r2SCAN+rVV10 predicts that the reaction Cl* → Cl(g) (desorption of a radical) at a surface Ga atom on otherwise clean GaAs(001) with the α variant of the centred 4×4 reconstruction (a neighbouring As bears nothing, the dimer is the middle one of its block, 1.28 nm² cell) has a length of the Ga-Cl bond before it breaks of 2.17 Å.